DFT results

formula  symmetry  system  theory  atomic volume [Å^3/atom]
Ti₃VCr₂N₆  C2/m  -  r2SCAN+rVV10  9
Y₂Si₃  Imm2  -  MACE-MPA-0 (machine-learned potential)  21
CsKH₂I₄  I422  at p = 2 GPa  LDA  31
SrSn₂  P3̄m1  -  r2SCAN  33
MgYZn₂  Fm3̄m  -  TM  19
Na₂HgBi  Cmcm  -  r2SCAN  29
MgIn₂GeO₆  R3̄  -  PBEsol  11
ScRhPt₂  P4/mmm  +2% axial strain in the [100] direction  PBEsol  15
ReTiMoS₆  P3m1  -  r2SCAN+D3(BJ)  18
FrKF₂  R3̄m  under biaxial strain of -3.6% in the (0001) plane  r2SCAN  23
AgAuGe2Se2S4  Cm  -  rVV10  24
In₂AlAs₂Bi  Imm2  -  PBEsol  29